Simulation summary

Si2GeSn (P-4m2) (-1% biaxial strain in the (110) plane) was studied in HSE, where its computed band gap equals 0.78 eV.
Within optB88-vdW, InGaS2 (P-6m2) is found to have a computed band gap of 0.71 eV.
α-B (R-3m) (uniaxial [1-100] strain of +1.5%) was studied in PBE0@PBE, where its computed band gap equals 2.63 eV. Measurements on unstrained B (phase not stated) find a band gap of 1.55 eV (298 K).
Within HSE06@PBE, W2Mo2Se7Te (Pm) is found to have a computed band gap of 1.31 eV.